compound, space group, functional, mass per unit volume [g/cm³], energy above the lowest-energy combination of other phases [meV per atom], cohesive energy of the solid [eV/atom]
Gd22Pb2O35, P2/m, r2SCAN, 8.36, 53, 6.78